Calculated properties

Compound  Symmetry  Method  Remark  Calculated VBM–CBM gap [eV]
monoclinic NaKRbBP2  C2/m, no. 12  HSE06 hybrid DFT  -  2.59
OsOF3  P212121  HSE06 hybrid DFT  -  2.15
trigonal Hf2CaP3  P-3m1, no. 164  r2SCAN meta-GGA  -  0.00
C30H30Er2N2O16  P-1  r2SCAN+rVV10  4f levels left out  3.50
rhombohedral Ga2SrP2  R-3m, no. 166  HSE06 hybrid DFT  -  0.56
tetragonal Al3AgPd12  P4/mmm, no. 123  r2SCAN meta-GGA  -  0.00
monoclinic AuNa3K2O4  C2/m, no. 12  r2SCAN meta-GGA  -  2.23
tetragonal SnCaBaBr6  P42nm, no. 102  r2SCAN+rVV10  -  3.67
Hf5Fe4Ir  P4/mmm  r2SCAN meta-GGA  -  0.00
RbMnUTe5  Pmma  HSE06 hybrid DFT  -  0.00
orthorhombic Hg2PO3F (mercury(I) monofluorophosphate)  Ibam, no. 72  HSE06 hybrid DFT  -  2.69
orthorhombic VCuNa2F7  Pnma, no. 62  HSE06 hybrid DFT  -  2.99